Computed values

## (100) IrMnSrP₂ surface (I4̄m2, #119), d_slab = 5.9 Å
DFT-PBEsol results
mean NN distance: 2.451 Å
z_max − z_min of the slab's atomic positions: 4.684 Å
separation of the closest pair of atoms: 2.202 Å

## AgCuIn2Te4 (I-42m), (100) surface, 9.5 Å film
hybrid DFT (HSE06) results
mean NN distance: 2.651 Å
z_max − z_min of the slab's atomic positions: 10.11 Å
separation of the closest pair of atoms: 2.567 Å

## In₂TeSe (Cm, #8), two-dimensional (2D) nanosheet, 2-layer-thick film
HSE06+D3 results
mean NN distance: 2.718 Å
distance between the outermost atomic planes: 8.980 Å
average layer-to-layer distance: 5.509 Å

## (100) Sn₄CoFe surface (I422, #97), d_slab = 9.5 Å
DFT-PBEsol results
mean NN distance: 2.578 Å
z_max − z_min of the slab's atomic positions: 8.571 Å
separation of the closest pair of atoms: 2.546 Å

## (110) ZnAg₂F₅ surface (Cmcm, #63), d_slab = 8.0 Å
DFT (r2SCAN) results
mean NN distance: 2.035 Å
z_max − z_min of the slab's atomic positions: 6.361 Å
separation of the closest pair of atoms: 1.947 Å

## (100) Al₈Rh surface (I4/mmm, #139), d_slab = 12.6 Å
DFT (r2SCAN) results
mean NN distance: 2.691 Å
z_max − z_min of the slab's atomic positions: 11.00 Å
separation of the closest pair of atoms: 2.645 Å

## AlGeO3 (P-31m), (10-10) surface, 8.4 Å film
hybrid DFT (HSE06) results
mean NN distance: 1.787 Å
z_max − z_min of the slab's atomic positions: 7.162 Å
separation of the closest pair of atoms: 1.766 Å

## (112̄0) CoAuO₂ surface (R3̄m, #166), d_slab = 10.0 Å
DFT (r2SCAN) results
mean NN distance: 1.932 Å
z_max − z_min of the slab's atomic positions: 8.654 Å
separation of the closest pair of atoms: 1.840 Å

## In₂La₆Sb, slab cut parallel to the (101̄0) plane, ca. 8 Å thick, in the ordered crystal's own setting, outermost In sites occupied by Al
DFT-PBEsol results
mean NN distance: 3.152 Å
distance between the outermost atomic planes: 5.423 Å
nearest-neighbour separation between a substitutional atom and the host film: 3.029 Å

## TaVCSe₂ (P3m1, #156), two-dimensional (2D) nanosheet, 1L
r2SCAN+D3(BJ) results
mean NN distance: 2.311 Å
distance between the outermost atomic planes: 5.683 Å
a-axis lattice constant: 3.226 Å

## SnAsTe3 (R3m), sheet, 3 layers
r2SCAN+rVV10 results
mean NN distance: 2.906 Å
distance between the outermost atomic planes: 27.57 Å
average layer-to-layer distance: 10.22 Å

## (100) AgMo₅ surface (C2/m, #12), d_slab = 7.7 Å
DFT (r2SCAN) results
mean NN distance: 2.496 Å
z_max − z_min of the slab's atomic positions: 6.014 Å
separation of the closest pair of atoms: 2.331 Å

## (101) Co₄Fe₃ surface (I4/mmm, #139), d_slab = 8.3 Å
DFT-PBEsol results
mean NN distance: 2.356 Å
z_max − z_min of the slab's atomic positions: 7.636 Å
separation of the closest pair of atoms: 2.318 Å

## (100) InBa₂O₃Cl surface (P4/nmm, #129), d_slab = 8.4 Å
DFT (r2SCAN) results
mean NN distance: 2.394 Å
z_max − z_min of the slab's atomic positions: 6.949 Å
separation of the closest pair of atoms: 2.055 Å

## FeSi2, (110) film, about 8 Å thick, with Cr for the outermost Fe
DFT-PBEsol results
remark: doubtful
mean NN distance: 2.352 Å
distance between the outermost atomic planes: 6.554 Å
nearest-neighbour separation between a substitutional atom and the host film: 2.432 Å

## (110) Al₄CuNi₂Pt surface (P4mm, #99), d_slab = 6.2 Å
DFT (r2SCAN) results
mean NN distance: 2.491 Å
z_max − z_min of the slab's atomic positions: 4.470 Å
separation of the closest pair of atoms: 2.374 Å

## (001) W₂P₃ surface (C2/m, #12), d_slab = 7.6 Å
DFT (r2SCAN) results
mean NN distance: 2.395 Å
z_max − z_min of the slab's atomic positions: 5.886 Å
separation of the closest pair of atoms: 2.363 Å

## (101̄0) YPo surface (Fm3̄m, #225), d_slab = 6.3 Å
DFT (r2SCAN) results
mean NN distance: 3.068 Å
z_max − z_min of the slab's atomic positions: 5.155 Å
separation of the closest pair of atoms: 2.938 Å

## MgTaRh2 (P4/mmm), (110) surface, 4.3 Å film
DFT-PBEsol results
mean NN distance: 2.607 Å
z_max − z_min of the slab's atomic positions: 2.290 Å
separation of the closest pair of atoms: 2.534 Å

## CoNi4 (I4/m), (110) surface, 11.6 Å film
DFT (r2SCAN) results
mean NN distance: 2.395 Å
z_max − z_min of the slab's atomic positions: 10.65 Å
separation of the closest pair of atoms: 2.343 Å

## (112̄0) AuNiPd₂ surface (R3̄m, #166), d_slab = 4.1 Å
DFT (r2SCAN) results
mean NN distance: 2.561 Å
z_max − z_min of the slab's atomic positions: 2.905 Å
separation of the closest pair of atoms: 2.238 Å

## (010) GeO₂ surface (Cc, #9), d_slab = 13.4 Å
DFT (r2SCAN) results
mean NN distance: 1.733 Å
z_max − z_min of the slab's atomic positions: 10.70 Å
separation of the closest pair of atoms: 1.696 Å

## (110) Rh₂ZrSc surface (Fm3̄m, #225), d_slab = 9.1 Å
DFT (r2SCAN) results
mean NN distance: 2.715 Å
z_max − z_min of the slab's atomic positions: 7.172 Å
separation of the closest pair of atoms: 2.627 Å

## Si2Te3 (P-31m), sheet, 1 layer
r2SCAN+rVV10 results
mean NN distance: 2.532 Å
distance between the outermost atomic planes: 3.635 Å
a-axis lattice constant: 6.770 Å